First-principles data

LDA run on Zr2TiHfN in No. 47 finished: cell volume per atom = 16.5 A^3/atom
r²SCAN+D3(BJ) run on InSbSe3 in No. 11 finished: cell volume per atom = 26.5 A^3/atom
HISS+SOC run on HfNbMo2 in P4/mmm finished: cell volume per atom = 17.3 A^3/atom
LDA run on PbNiRhCd in No. 216 finished: cell volume per atom = 15.9 A^3/atom